Calculated properties

Task: estimate the r2SCAN+rVV10 result for the reaction 1/2 H2(g) → H(surface) on Si(111), with one H on each top Si atom, after adsorbing 10.4 H per nm² (1.15 nm² cell) (remark: this method missed its lab check on metals; a rebuilt layer, which a real surface needn't reach).
Answer: mean differential reaction energy over the coverage step from 6.9 per nm² to this coverage 0.07 eV